Calculated properties

GaAs (F-43m), Ga-core undissociated 60° dislocation with P on the As site,, Burgers vector 1/2⟨110⟩, line along ⟨110⟩, glide plane (111), core structure: glide set, with a 5/7 ring and a single period, one defect per 16.0 Å of line | r²SCAN (remark: this method missed its lab check in Si) | dislocation binding energy for a Fermi level 0.16 eV above the valence band maximum, positive if attractive: 0.13 eV | dislocation binding energy for a Fermi level 0.72 eV above the valence band maximum, positive if attractive: 0.13 eV
OH-terminated anatase TiO2(001) (4.7 terminal OH nm⁻²), surface O atom (bonded to H, and to C of the adsorbate; accepting an H bond from O, donating an H bond to O; 1.4 Å above the adsorbate-free surface's top heavy atom) beside reacted butanal (turned into C4H9O2 (with OH from the slab, on Ti)), coverage 0.78 per nm² | PBEsol ΔSCF on r2SCAN+rVV10 geometries (remark: the real surface's full reconstruction is left out; other products may be lower) | O 1s BE (vs. E_vac of the adsorbate-free surface, one-point calibration to experiment): 538.39 eV | O 1s binding energy shift relative to the substrate peak: 2.70 eV
F transfer from adsorbed SiH3F to the Ni/Si-terminated NiSi(010) surface (unit cell with b < a < c) to give SiH3* and F* | harmonic transition-state theory on rev-vdW-DF2 (remark: this method missed its lab check on barriers; a pose with a barely broken bond is lower) | log10 of the reverse rate constant in s⁻¹ at 300 °C, per site at unit coverages: 3.2
gaseous Mo(CO)5(NMe3)⁻, in loosely held pieces, anion of: pentacarbonyl(trimethylamine)molybdenum | ωB97M-V//ωB97X-D3(BJ) | ground-state multiplicity: 2
bond scission step Al(CH3)2Cl* → Al(CH3)2* + Cl* on the Al/Ir-terminated (110) facet of IrAl decorated with Al adatoms at 3.9 nm⁻², 1.02 nm² cell | RPBE//rev-vdW-DF2 | E_TS relative to the gas-phase reactant: -1.01 eV
a-In-Ga-O (cation ratio In:Ga = 3:1), Ga atom (bonded to 4 O; 3.67 Å from the defect) at an O vacancy (charge +2; the missing O was bonded to 3 In and 1 Ga; nearest metals In at 2.1 Å, Ga at 2.4 Å, In at 2.5 Å, In at 2.7 Å and Ga at 3.3 Å) | r²SCAN (remark: such values missed their lab check; a learned potential made the glass) | ⁷¹Ga quadrupole coupling C_Q (eQV_zz/h): -23.6 MHz | asymmetry parameter of the nuclear quadrupole interaction: 0.88
amorphous In-Ga oxide (In:Ga = 2:1), In atom (bonded to 5 O and 1 H; to 6 O without the defect; 2.07 Å from the defect) at an O vacancy holding one H (charge -1; as H on metal; the missing O was bonded to 4 In; nearest metals In at 2.1 Å, In at 2.2 Å, In at 2.3 Å, In at 2.4 Å and Ga at 2.7 Å) | r²SCAN (remark: not checked against measurements; a learned potential made the glass; it may ionize in a larger cell; metals trap two of the electrons, and in HSE06 such forms are almost never as stable as charge +1; without the cell's charged background, about 0.2 eV higher per unit of positive charge; with the core hole its sign may differ) | initial-state In 1s core-level binding energy shift relative to the In average in the defect-free film: 0.22 eV | defect-induced initial-state shift in the In 1s binding energy of the same atom: 0.08 eV
SiH3Cl* → SiH2Cl* + H* on the Si-terminated Mo3Si(110) surface with 3.7 N(CH3)2/nm² preadsorbed, 1.35 nm² cell | rev-vdW-DF2 (remark: this method missed its lab check on clean surfaces' barriers; the layer rearranges into a higher form than its reference, and a lower one may exist; the search may have missed a lower arrangement of the layer) | reverse reaction barrier with respect to separately adsorbed products: 0.08 eV | E_TS relative to the gas-phase reactant: -0.95 eV | ΔE_TS relative to the clean surface (gas-phase reference for both): 0.46 eV
glassy Nb2O5, one N2 molecule, at one cell's bottleneck, in a ring of 7 Nb and 7 O atoms, centred 2 Å from the nearest atom of the undisturbed glass, closest contact N to O 2.38 Å | r2SCAN on r2SCAN+rVV10 geometries (remark: not checked against measurements; a learned potential made the glass; bonds of the glass change; a lower path may be missing; the energy may include a settling of the glass) | E_TS − E_min for diffusion (TS: highest point of the easiest path through the glass, min: lowest-energy site): 2.77 eV
β-ZrF4(-111) surface, reaction Zr(NH3)* + NH3(g) → Zr(NH3)2* at a top Zr atom (originally bonded to 6 F), 1.80 nm² cell | RPBE//r2SCAN+rVV10 (remark: not checked against measurements; a state may be metastable) | ΔE_uptake of the ligand: -0.26 eV
monoclinic HfO2, substitutional boron impurity at the hafnium site, charge +3, B relaxed off the site, like an interstitial beside a vacancy, no free-carrier scattering, 1e20 defects/cm³ | HSE06 (partly with r2SCAN force constants) + T-matrix and Boltzmann transport (remark: the same calculation in r2SCAN missed its lab check on dopants that give free carriers; the host's anharmonic force constants fit less well than usual) | mean inverse phonon lifetime at 1.5 THz from the defect mass difference alone: 0.85 ns⁻¹ | mean inverse phonon lifetime at 2 THz from the defect mass difference alone: 2.5 ns⁻¹ | mean inverse phonon lifetime at 3 THz from the defect mass difference alone: 14 ns⁻¹ | mean inverse phonon lifetime at 4 THz from the defect mass difference alone: 38 ns⁻¹ | mean inverse phonon lifetime at 6 THz from the defect mass difference alone: 53 ns⁻¹ | mean inverse phonon lifetime at 8 THz from the defect mass difference alone: 17 ns⁻¹
unmodified rhodium (111), ordered monolayer of the amine C6H7N (R-NH2 → RNH2*, R = phenyl), 3.22 molecules per nm², 1 per cell | r2SCAN+rVV10 on rev-vdW-DF2 geometries (remark: this kind of calculation missed its lab check; such changes were mostly too negative) | work function change upon coating: -2.15 eV
initial complex formed between RhCl3 and PH3 in the gas phase before the oxidative-addition step that yields RhH(PH2)Cl3, singlet | ωB97M-V//ωB97X-D3(BJ) (remark: not checked against measurements; a ground state's spin is unsure) | 298 K enthalpy referenced to the isolated reactants: -183.1 kJ/mol
Zr–N bond breaking by acid (H3O⁺) hydrolysis at an oxidized zirconium nitride surface in water (cluster model: ZrF3-NH2), 3 further explicit waters, etchant at 1 mol/L, hydrolysis | DLPNO-CCSD(T)/CBS//B3LYP-D4 plus ωB97M-V/SMD solvation (remark: this method missed its lab check; includes the metal's uptake of water; the metal may hold too few waters) | relative Gibbs energy of the pre-reactive complex (25 °C, separated reactants as zero): -159.9 kJ/mol | free-energy level of the transition state relative to the separated reactants, Zr-N bond scission with H transfer, 25 °C: -113.5 kJ/mol | ΔG(separated reactants → product complex) at 25 °C: -174.5 kJ/mol
Ge(111), with one H on each top Ge atom, etch step (*Ge)SiH2(OH) + HF(g) → *GeH + SiH2F(OH)(g) (HF breaking the last Si-Ge back bond), 1.25 nm² cell | transition-state theory on HSE06-D3(BJ)//r2SCAN+rVV10 with a CCSD(T) cluster correction (remark: r2SCAN+rVV10 missed its lab check on barriers) | base-10 logarithm of the reaction rate in s⁻¹ per unoccupied site, starting from the gaseous reactant at 1 Torr and 25 °C: -20.9 | base-10 logarithm of the reaction rate in s⁻¹ per unoccupied site, starting from the gaseous reactant at 1 Torr and 250 °C: -10.9 | base-10 logarithm of the reaction rate in s⁻¹ per unoccupied site, starting from the gaseous reactant at 1 Torr and 600 °C: -5.5 | log10 of the elementary-step rate constant in s⁻¹ from the adsorbed state at T = 25 °C: -16.5 | log10 of the elementary-step rate constant in s⁻¹ from the adsorbed state at T = 250 °C: -4.3 | log10 of the elementary-step rate constant in s⁻¹ from the adsorbed state at T = 600 °C: 2.2
MoN (Pnma), bismuth diffusion via vacancies, on Mo's site, paired with a vacancy of Mo, axes b < c < a, rich limits set by the pure elements or spontaneous vacancies, ignoring other compounds | PBEsol on r2SCAN geometries (remark: the same calculation in r2SCAN missed its lab check; the perfect host can distort, which makes this less sure; a structure wasn't relaxed in its final electronic state; diffusion in real samples may be far faster) | activation energy of diffusion with equilibrium vacancies, Mo-rich: 3.26 eV | activation energy of diffusion with equilibrium vacancies, N-rich: 2.19 eV
one Se atom on free-standing graphene with a trivacancy | HSE06-D3(BJ) on r2SCAN+rVV10 geometries (remark: barely checked against measurements) | atomic binding energy at the strongest binding site (free-atom reference, exothermic positive): 5.41 eV
reactant-side complex (gas-phase addition, WOF4 + HCOOH → W(HCOO)(OH)F4), singlet | PBE0-D3(BJ)//ωB97X-D3(BJ) (remark: not checked against measurements) | 298 K enthalpy referenced to the isolated reactants: -53.1 kJ/mol
glassy Y2O3, reaction Y-O + NH3 → Y-NH2 + H-O of one molecule with one Y-O bond, at one 2.16 Å bond picked as typical, with the attacked Y bonded to 6 O, and the leaving O to 4 Y at angles of 87°, 100° and 105° to the bond, in the product | r2SCAN+rVV10 (remark: a learned potential made the glass; other bonds change too; the attacked bond doesn't fully break) | separation between the Y under attack and the departing O: 2.43 Å | internuclear distance r between the attacked yttrium and the nitrogen of the attacking molecule: 2.39 Å | distance d(N–H) between the molecule's N and the H being transferred: 3.38 Å | separation between the departing oxygen and the hydrogen being transferred: 0.98 Å
(2×1)-reconstructed Si(100) surface with each dimer atom capped by one H, O atom (in C5H13O2Si; bonded to C and Si; one of 2 alike) of the adsorbed product of the step Si-H* + Si(nPr)(OMe)3 → Si-Si(nPr)(OMe)2* + MeOH, coverage 0.85 per nm² | r2SCAN ΔSCF on r2SCAN+rVV10 geometries (remark: not checked against measurements; the product may have lower forms) | initial-state part of the O 1s shift (relative to O bonded to C and Si in gaseous Si(nPr)(OMe)3): 0.58 eV
monoclinic ZrO2 (P21/c), Ru on Zr's site, charge -3, spin 1/2, about C1 symmetry, nucleus: Zr with 7 O at 2.01 to 2.30 Å and 1 Ru at 2.79 Å, 2.79 Å from the atom with the most spin | HSE06 (remark: hardly checked against measurements for such a metal; this charge is never the stable one; the isotropic part is numerically unsure by about 3 MHz; the isotropic part lacks core polarization) | ⁹¹Zr principal hyperfine coupling constant of smallest magnitude: 0.27 MHz | intermediate-magnitude principal value of the ⁹¹Zr hyperfine tensor: 1.50 MHz | zirconium-91 principal hyperfine coupling (largest in magnitude): 3.02 MHz
cubic In2O3, molybdenum-fluorine pair (Mo_In–F_i), charge 0, spin 1, on the In site with 6 O at a mean 2.19 Å, about C1 symmetry, nucleus: Mo with 6 O at 1.96 to 2.17 Å and 1 F at 2.07 Å, part of the defect and with the most spin | PBEsol on HSE06 geometries | Voronoi spin population of the atom: 1.351 electrons
a-HfO2/a-InGaZn4O7 stack, O atom (bonded to 3 Hf at 2.02 to 2.23 Å; 0.6 Å from the defect's centre; 3.7 Å into the amorphous HfO2 from the interface) at an O vacancy (charge +2; 3.7 Å into the amorphous HfO2 from the interface) in a stack | r2SCAN ΔSCF on HSE06 geometries (remark: atoms' shifts narrowly missed their lab check; one small model of the interface; includes a wider rearrangement of the stack; atoms move off their sites; the defect has rebonded away from its first site) | O 1s BE shift vs. the same atom without the defect: 0.83 eV
interstitial H in amorphous In-Sn-Zn-O with an In:Sn:Zn atomic ratio of 1:1:1, 150-atom sample no. 2, Fermi level at the conduction band minimum, against ½H2 | r²SCAN (remark: a learned potential made the glass; the activation energy is too high, to judge by measurements on In-Ga-Zn oxides) | E_f + E_m (lowest formation energy, long-range migration barrier), q = +1: -0.30 eV
ordered Hf0.5Zr0.5O2 (Pc), lanthanum-tungsten pair (La_Zr–W_Hf), polar orthorhombic phase, Hf and Zr in alternate (001) planes, charge -1, spin 1, about C1 symmetry, nucleus: Hf with 7 O at 2.05 to 2.24 Å, 3.5 Å from the atom with the most spin | r2SCAN on HSE06 geometries | Voronoi spin population of the atom: 0.004 electrons
homogeneous gas reaction in which Co(CH2CHCH2)(CO)3 and Al(C2H5)3 swap ligands to yield Co(C2H5)(CO)3 and Al(CH2CHCH2)(C2H5)2 | CCSD(T)//ωB97X-D3(BJ) (remark: not checked against measurements; a large T1 diagnostic) | enthalpy change from reactants to products at 298 K: 74.5 kJ/mol
alpha-quartz SiO2 (P3221), Sn on Si's site next to a vacancy of Si, net spin 0 μB at charge -2 and 1 μB at charge -3 | HSE06 (remark: the same atoms are lower as another defect; a lower electronic state was found; it has rearranged away from the named sites; one charge is never the lowest (negative U); an unsure charge correction; from an extrapolated curve; such values missed their lab check) | relaxation energy in charge state -3, from the equilibrium geometry of charge state -2: 3.64 eV
OH-terminated amorphous InGaZnO4 (6.9 OH nm⁻²), band of the Ga-O stretch of OH bonded to Ga (the higher in wavenumber of 2 such; one mode per cell) at the reacting site before the step O-ZrCl3* + H2O → O-ZrCl2(OH)* + HCl (earlier: ZrCl4 binds at O-H and loses Cl as HCl), 1.2 nm² cell | rev-vdW-DF2 (remark: not checked against measurements; one small patch, and a learned potential made the glass; other bonds also changed, which the equation doesn't show) | integrated IR absorption intensity per cell, polarised along the surface normal: 4.3 km/mol
amorphous In-Ga-Zn-O (In:Ga:Zn = 1:2:1), O atom (bonded to 1 In, 1 Ga and 1 Zn; 3.28 Å from the defect) at an O vacancy with one H 3.9 Å away (charge -1; as H on metal; the missing O was bonded to 1 In, 2 Ga and 1 Zn; the metals nearest to the vacant site are Ga at 1.8 Å, In at 2.0 Å, In at 2.2 Å, Zn at 2.5 Å and In at 3.2 Å) | LAK on r2SCAN geometries (remark: such values missed their lab check; a learned potential made the glass; the structure isn't a minimum in HSE06; metals trap two of the electrons, and in HSE06 such forms are almost never as stable as charge +1) | NQCC C_Q for ¹⁷O: 4.64 MHz
homogeneous gas reaction in which SiH2I2 and SiF4 swap ligands to yield SiHFI2 and SiHF3 | transition-state theory with Eckart tunneling on PW6B95-D3(BJ)//ωB97X-D3(BJ) (remark: not checked against measurements) | log10 k_HPL at 100 °C (k in cm³/molecule/s): -37.6 | log10 k_HPL at 200 °C (k in cm³/molecule/s): -32.7 | log10 k_HPL at 300 °C (k in cm³/molecule/s): -29.5 | log10 k_HPL at 400 °C (k in cm³/molecule/s): -27.2
amorphous In-Ga-Zn-O (In:Ga:Zn = 4:1:1), O atom (bonded to 2 In, 1 Ga and 1 Zn at 1.96 to 2.41 Å), defect-free, quenched sample 5 | r²SCAN (remark: such values missed their lab check; a learned potential made the glass) | NQCC C_Q for ¹⁷O: 2.94 MHz | asymmetry parameter of the nuclear quadrupole interaction: 0.67
a-Ga-Zn-O (cation ratio Ga:Zn = 2:1), O atom (of a hydroxyl; neighbours Ga at 1.99 Å (which has 5 O), Ga at 2.01 Å (5 O); H at 0.966 Å; 0.97 Å from the defect) at interstitial H (charge -1; as a hydroxyl; nearest metals Ga at 2.5 Å, Ga at 2.5 Å, Ga at 2.6 Å, Ga at 3.0 Å and Ga at 3.1 Å) | HSE06 on r2SCAN geometries (remark: such values missed their lab check; a learned potential made the glass; metals trap two of the electrons; includes a lasting rearrangement of the glass) | NQCC C_Q for ¹⁷O: -7.12 MHz | asymmetry parameter of the nuclear quadrupole interaction: 0.39